orthorhombic (Pca2_1) Hf$_{0.5}$Zr$_{0.5}$O$_2$(001) ferroelectric capacitor with Ti-terminated TiN(111) electrodes at zero bias, 8 cation planes thick, ordered alloy, rock-salt TiN strained to fit the film, abrupt single-domain model, polarization counted from cubic fluorite, with 1/2 O added and 1/2 H added for each outermost cation at its top interface, polarized away from the top interface, at the interface that the polarization points away from; r2SCAN+rVV10 (remark: not checked against measurements; the film became distorted at an interface); greatest out-of-plane protrusion of the film's O atoms past its interfacial cation layer: 1.76 Å